DFT results

compound, space group, system, method, remark, result
SnPdY, "Pnma, no. 62", "structure optimized with r2SCAN, axes chosen so that c > a > b", GGA-PBEsol, -, areal ballistic conductance for transport normal to the (001) plane 0.319 ×10¹⁵ S/m²; areal ballistic conductance for transport normal to the (100) plane 0.395 ×10¹⁵ S/m²; areal ballistic conductance for transport normal to the (010) plane 0.472 ×10¹⁵ S/m²; areal ballistic conductance for transport normal to the (110) plane 0.448 ×10¹⁵ S/m²; areal ballistic conductance for transport normal to the (101) plane 0.374 ×10¹⁵ S/m²; areal ballistic conductance for transport normal to the (011) plane 0.444 ×10¹⁵ S/m²
Ir3Lu5, "P63/mcm, no. 193", relaxed using the r2SCAN functional, r2SCAN + spin-orbit coupling, -, areal ballistic conductance for transport normal to the (0001) plane 0.219 ×10¹⁵ S/m²; areal ballistic conductance for transport normal to the (10-10) plane 0.200 ×10¹⁵ S/m²; areal ballistic conductance for transport normal to the (11-20) plane 0.198 ×10¹⁵ S/m²; areal ballistic conductance for transport normal to the (10-11) plane 0.221 ×10¹⁵ S/m²
nickel(II) telluride, "R-3m, no. 166", relaxed using the r2SCAN functional, r2SCAN + spin-orbit coupling, "without dispersion, so weakly bound layers or chains may lie too far apart", areal ballistic conductance for transport normal to the (0001) plane 0.475 ×10¹⁵ S/m²; areal ballistic conductance for transport normal to the (10-10) plane 0.691 ×10¹⁵ S/m²; areal ballistic conductance for transport normal to the (11-20) plane 0.679 ×10¹⁵ S/m²; areal ballistic conductance for transport normal to the (10-11) plane 0.681 ×10¹⁵ S/m²
L10 InMg, -, -, TASK, not checked against measurements, areal ballistic conductance for transport normal to the (001) plane 0.717 ×10¹⁵ S/m²; areal ballistic conductance for transport normal to the (100) plane 0.780 ×10¹⁵ S/m²; areal ballistic conductance for transport normal to the (110) plane 0.870 ×10¹⁵ S/m²; areal ballistic conductance for transport normal to the (101) plane 0.774 ×10¹⁵ S/m²; areal ballistic conductance for transport normal to the (111) plane 0.862 ×10¹⁵ S/m²; average Sharvin conductance per unit area over all plane orientations 0.810 ×10¹⁵ S/m²
LuNiGa2, Cmcm, "r2SCAN structure, axes a < c < b", HSE, -, areal ballistic conductance for transport normal to the (001) plane 0.383 ×10¹⁵ S/m²; areal ballistic conductance for transport normal to the (100) plane 0.559 ×10¹⁵ S/m²; areal ballistic conductance for transport normal to the (010) plane 0.385 ×10¹⁵ S/m²; areal ballistic conductance for transport normal to the (110) plane 0.542 ×10¹⁵ S/m²; areal ballistic conductance for transport normal to the (101) plane 0.530 ×10¹⁵ S/m²; areal ballistic conductance for transport normal to the (011) plane 0.429 ×10¹⁵ S/m²
C14 Laves phase Au2K, -, relaxed using the r2SCAN functional, r2SCAN + spin-orbit coupling, -, areal ballistic conductance for transport normal to the (0001) plane 0.303 ×10¹⁵ S/m²; areal ballistic conductance for transport normal to the (10-10) plane 0.326 ×10¹⁵ S/m²; areal ballistic conductance for transport normal to the (11-20) plane 0.342 ×10¹⁵ S/m²; areal ballistic conductance for transport normal to the (10-11) plane 0.369 ×10¹⁵ S/m²
Cu2LiP2, "I4/mmm, no. 139", relaxed using the r2SCAN functional, LAK, -, areal ballistic conductance for transport normal to the (001) plane 0.430 ×10¹⁵ S/m²; areal ballistic conductance for transport normal to the (100) plane 0.409 ×10¹⁵ S/m²; areal ballistic conductance for transport normal to the (110) plane 0.445 ×10¹⁵ S/m²; areal ballistic conductance for transport normal to the (101) plane 0.427 ×10¹⁵ S/m²; areal ballistic conductance for transport normal to the (111) plane 0.440 ×10¹⁵ S/m²
NiAl3, "Pnma, no. 62", -, RPBE, not checked against measurements, areal ballistic conductance for transport normal to the (001) plane 0.482 ×10¹⁵ S/m²; areal ballistic conductance for transport normal to the (100) plane 0.430 ×10¹⁵ S/m²; areal ballistic conductance for transport normal to the (010) plane 0.555 ×10¹⁵ S/m²; areal ballistic conductance for transport normal to the (110) plane 0.493 ×10¹⁵ S/m²; areal ballistic conductance for transport normal to the (101) plane 0.466 ×10¹⁵ S/m²; areal ballistic conductance for transport normal to the (011) plane 0.499 ×10¹⁵ S/m²
Ni2Lu Laves phase, -, relaxed using the r2SCAN functional, HSE, -, areal ballistic conductance for transport normal to the (001) plane 0.439 ×10¹⁵ S/m²; areal ballistic conductance for transport normal to the (110) plane 0.456 ×10¹⁵ S/m²; areal ballistic conductance for transport normal to the (111) plane 0.463 ×10¹⁵ S/m²
Pt8Ti, "I4/mmm, no. 139", -, RPBE, not checked against measurements, areal ballistic conductance for transport normal to the (001) plane 1.01 ×10¹⁵ S/m²; areal ballistic conductance for transport normal to the (100) plane 0.938 ×10¹⁵ S/m²; areal ballistic conductance for transport normal to the (110) plane 0.929 ×10¹⁵ S/m²; areal ballistic conductance for transport normal to the (101) plane 1.01 ×10¹⁵ S/m²; areal ballistic conductance for transport normal to the (111) plane 1.00 ×10¹⁵ S/m²; average Sharvin conductance per unit area over all plane orientations 0.972 ×10¹⁵ S/m²
orthorhombic Y3Ge5, -, "geometry optimized at the r²SCAN level, axis convention a < c < b", r²SCAN, -, areal ballistic conductance for transport normal to the (001) plane 0.143 ×10¹⁵ S/m²; areal ballistic conductance for transport normal to the (100) plane 0.207 ×10¹⁵ S/m²; areal ballistic conductance for transport normal to the (010) plane 0.319 ×10¹⁵ S/m²; areal ballistic conductance for transport normal to the (110) plane 0.224 ×10¹⁵ S/m²; areal ballistic conductance for transport normal to the (101) plane 0.208 ×10¹⁵ S/m²; areal ballistic conductance for transport normal to the (011) plane 0.242 ×10¹⁵ S/m²
Pb2Ni3S2, "R-3m, no. 166", relaxed using the r2SCAN functional, GGA-PBEsol, -, areal ballistic conductance for transport normal to the (0001) plane 0.204 ×10¹⁵ S/m²; areal ballistic conductance for transport normal to the (10-10) plane 0.190 ×10¹⁵ S/m²; areal ballistic conductance for transport normal to the (11-20) plane 0.188 ×10¹⁵ S/m²; areal ballistic conductance for transport normal to the (10-11) plane 0.194 ×10¹⁵ S/m²
B2 MgLa, "Pm-3m, no. 221", relaxed using the r2SCAN functional, GGA-PBEsol, -, areal ballistic conductance for transport normal to the (001) plane 0.426 ×10¹⁵ S/m²; areal ballistic conductance for transport normal to the (110) plane 0.487 ×10¹⁵ S/m²; areal ballistic conductance for transport normal to the (111) plane 0.500 ×10¹⁵ S/m²
Rh2BaB2, "I4/mmm, no. 139", relaxed using the r2SCAN functional, r²SCAN, -, areal ballistic conductance for transport normal to the (001) plane 0.183 ×10¹⁵ S/m²; areal ballistic conductance for transport normal to the (100) plane 0.276 ×10¹⁵ S/m²; areal ballistic conductance for transport normal to the (110) plane 0.304 ×10¹⁵ S/m²; areal ballistic conductance for transport normal to the (101) plane 0.272 ×10¹⁵ S/m²; areal ballistic conductance for transport normal to the (111) plane 0.300 ×10¹⁵ S/m²
CaNi4B, P6/mmm, r2SCAN structure, HSE, -, areal ballistic conductance for transport normal to the (0001) plane 0.378 ×10¹⁵ S/m²; areal ballistic conductance for transport normal to the (10-10) plane 0.410 ×10¹⁵ S/m²; areal ballistic conductance for transport normal to the (11-20) plane 0.410 ×10¹⁵ S/m²; areal ballistic conductance for transport normal to the (10-11) plane 0.427 ×10¹⁵ S/m²
rock-salt SnSb, Fm-3m, r2SCAN structure, GGA-PBEsol, "without dispersion, so weakly bound layers or chains may lie too far apart", areal ballistic conductance for transport normal to the (001) plane 0.746 ×10¹⁵ S/m²; areal ballistic conductance for transport normal to the (110) plane 0.854 ×10¹⁵ S/m²; areal ballistic conductance for transport normal to the (111) plane 0.907 ×10¹⁵ S/m²
PtCaSi, "P213, no. 198", relaxed using the r2SCAN functional, r2SCAN + spin-orbit coupling, -, areal ballistic conductance for transport normal to the (001) plane 0.178 ×10¹⁵ S/m²; areal ballistic conductance for transport normal to the (110) plane 0.195 ×10¹⁵ S/m²; areal ballistic conductance for transport normal to the (111) plane 0.204 ×10¹⁵ S/m²
CeCo4B4-type Rh4LuB4, -, relaxed using the r2SCAN functional, HSE, -, areal ballistic conductance for transport normal to the (001) plane 0.459 ×10¹⁵ S/m²; areal ballistic conductance for transport normal to the (100) plane 0.530 ×10¹⁵ S/m²; areal ballistic conductance for transport normal to the (110) plane 0.514 ×10¹⁵ S/m²; areal ballistic conductance for transport normal to the (101) plane 0.548 ×10¹⁵ S/m²; areal ballistic conductance for transport normal to the (111) plane 0.543 ×10¹⁵ S/m²
Ni12CaB6, "R-3m, no. 166", relaxed using the r2SCAN functional, HSE, -, areal ballistic conductance for transport normal to the (0001) plane 0.517 ×10¹⁵ S/m²; areal ballistic conductance for transport normal to the (10-10) plane 0.480 ×10¹⁵ S/m²; areal ballistic conductance for transport normal to the (11-20) plane 0.468 ×10¹⁵ S/m²; areal ballistic conductance for transport normal to the (10-11) plane 0.493 ×10¹⁵ S/m²
LaIr3, R-3m, r2SCAN structure, HSE, -, areal ballistic conductance for transport normal to the (0001) plane 0.386 ×10¹⁵ S/m²; areal ballistic conductance for transport normal to the (10-10) plane 0.423 ×10¹⁵ S/m²; areal ballistic conductance for transport normal to the (11-20) plane 0.422 ×10¹⁵ S/m²; areal ballistic conductance for transport normal to the (10-11) plane 0.424 ×10¹⁵ S/m²
SrAlSi, P-6m2, r2SCAN structure, r²SCAN, -, areal ballistic conductance for transport normal to the (0001) plane 0.282 ×10¹⁵ S/m²; areal ballistic conductance for transport normal to the (10-10) plane 0.414 ×10¹⁵ S/m²; areal ballistic conductance for transport normal to the (11-20) plane 0.410 ×10¹⁵ S/m²; areal ballistic conductance for transport normal to the (10-11) plane 0.379 ×10¹⁵ S/m²
dinickel boride, "I4/mcm, no. 140", relaxed using the r2SCAN functional, LAK, -, areal ballistic conductance for transport normal to the (001) plane 1.10 ×10¹⁵ S/m²; areal ballistic conductance for transport normal to the (100) plane 0.813 ×10¹⁵ S/m²; areal ballistic conductance for transport normal to the (110) plane 0.876 ×10¹⁵ S/m²; areal ballistic conductance for transport normal to the (101) plane 1.04 ×10¹⁵ S/m²; areal ballistic conductance for transport normal to the (111) plane 1.02 ×10¹⁵ S/m²
AlRhLi2, "F-43m, no. 216", -, TASK, not checked against measurements, areal ballistic conductance for transport normal to the (001) plane 0.794 ×10¹⁵ S/m²; areal ballistic conductance for transport normal to the (110) plane 0.747 ×10¹⁵ S/m²; areal ballistic conductance for transport normal to the (111) plane 0.757 ×10¹⁵ S/m²; average Sharvin conductance per unit area over all plane orientations 0.769 ×10¹⁵ S/m²
AlLuSi, "Cmcm, no. 63", "geometry optimized at the r²SCAN level, axis convention a < c < b", r2SCAN + spin-orbit coupling, -, areal ballistic conductance for transport normal to the (111) plane 0.454 ×10¹⁵ S/m²